Simulation summary

With HSE06, we obtain for the neutral Se vacancy (V_Se) (site 3 of 6) in beta-KP2SbSe6 (periodic cell with 40 atoms) a maximum displacement of a host atom from its unrelaxed position of 0.742 Å.
Calculations on a neutral O interstitial in Cd3Zn5S2Te6 (Cm) (32-atom cell) with r²SCAN yield a maximum displacement of a host atom from its unrelaxed position of 0.683 Å.